Computed values

When the (110) surface of Mg2CdO3 (space group I4/mmm) (8.9 Å film) is calculated with PBEsol, the mean NN distance is 2.126 Å, the height difference between the highest and lowest nuclei in the film is 7.019 Å and the min. internuclear distance is 2.066 Å.

We ran r2SCAN on chalcopyrite As2MgSi(110) (space group I-42d) (10.5 Å slab) and found that its mean NN distance is 2.387 Å, its height difference between the highest and lowest nuclei in the film is 9.286 Å and its min. internuclear distance is 2.225 Å.